| Crystal | Case | Method | Remark | Cl 2p3/2 binding energy (referenced to the vacuum level of the adsorbate-free surface, calibrated to one measured line) [eV] |
|---|---|---|---|---|
| hydroxylated monoclinic HfO2(001), with 7.6 bridging OH per nm² | Cl atom (bonded to Mo, and to Hf of the surface; accepting an H bond from O) of intact adsorbed MoO2Cl2, coverage 0.95 per nm² | r2SCAN ΔSCF on r2SCAN+rVV10 geometries | its lab check passed, but had no case like this | 203.51 |
| clean AlN(101̄0) slab | Cl atom (in Cl3Si; bonded to Si; Cl-Si 2.07 Å; one of 2 alike) of the adsorbed product of the step Si2Cl6 → SiCl3* + SiCl3* (SiCl3 = trichlorosilyl), surface coverage 1.08 nm⁻² | HSE06 ΔSCF on r2SCAN+rVV10 geometries | its lab check passed, but had no case like this; the product may have lower forms | 204.23 |